DFT results

compound & space group & system & method & result & experiment \\
\hline
BaPbI2Cl2 & P-4m2 & - & HSE06+D3 & net magnetic moment μ 0.00 μB/atom & - \\
Rb2CuCoCl6 & I4/mmm & - & HSE06 & theoretical band gap 2.26 eV & - \\
lutetium orthovanadate & P4/nbm & - & r²SCAN & shear modulus G 59 GPa; elastic modulus 158 GPa & - \\
Hf4CdIn2 & Cmmm & - & r²SCAN & atomic volume 21.3 A^3/atom & - \\
Na2Pd3S4 & Immm & - & HSE06 & theoretical band gap 1.60 eV & - \\
La2PtN2 & I4/mmm & - & HSE06 & theoretical band gap 0.19 eV & - \\
Co4Pt3Sn & P-4m2 & double counting: fixed, kelvin: 600 & PBEsol+DMFT at 600 K with a fixed double counting, paramagnetic & paramagnetic DMFT band gap 0.0 eV; DMFT mass enhancement 3.3; linear specific-heat coefficient γ (DMFT, per f.u.) 188.0 mJ/(mol K²); largest long-lived local moment of the paramagnet along a single axis from dynamical mean-field theory 1.3 μB; maximum instantaneous local moment along a single axis (DMFT) 1.81 μB & - \\
Rb3Ag2AuP2 & C2/m & - & r²SCAN & atomic volume 28.8 A^3/atom & - \\
NaNi2GeO6 & C2/m & compare: mixture & LDA against the same mixture & energy above the competing phase assemblage in the local-density approximation 20 meV per atom & - \\
AgFeCrF7 & Cc & - & r2SCAN+rVV10 & magnetic energy difference ΔE = E_other − E_FM (lowest-energy other order) -68 meV per magnetic atom & - \\
Fe2O(PO4) & I41md & transition: Néel & r2SCAN+U fit to orders, Monte Carlo & Néel temperature from energy mapping 271 K & Fe2O(PO4) (α, Pnma): Néel temperature 218 K (magnetic measurements) \\
Ni2ScRuO6 & R3 & double counting: following, kelvin: 600 & PBEsol+DMFT at 600 K, paramagnetic & DMFT band gap in the paramagnetic phase 1.6 eV; largest long-lived local moment of the paramagnet along a single axis from dynamical mean-field theory 2.6 μB; maximum instantaneous local moment along a single axis (DMFT) 2.81 μB & - \\
MoTeS & P21/m & - & r2SCAN+D4 & density 6.27 g/cm^3; decomposition energy (negative if stable) 19 meV per atom; density of states at the Fermi energy 0.35 per eV per atom & - \\
BaIrSb & I41md & spin polarisation off & r²SCAN & atomic volume 28.5 A^3/atom & - \\
CuScSe2 & P3m1 & - & r2SCAN+rVV10 & E_f -1.28 eV/atom & - \\
Rb2CuVS4 & Fddd & - & r2SCAN+rVV10 & E_f -1.20 eV/atom & - \\